DFT results

crystal	functional	remark	log10 of the forward rate constant in s⁻¹ at 200 °C	log10 of the forward rate constant in s⁻¹ at 300 °C	log10 of the forward rate constant in s⁻¹ at 400 °C	log10 kb (s⁻¹ per site, unit coverages) at 300 °C
dissociation of adsorbed Ir(cyclo[CH2CHCHCHCHCH]) into Ir* and cyclo[CH2CHCHCHCHCH]* on Ir(100)	harmonic transition-state theory on rev-vdW-DF2	this method missed its lab check on barriers; an earlier saddle may be higher	5.5	6.6	7.4	1.7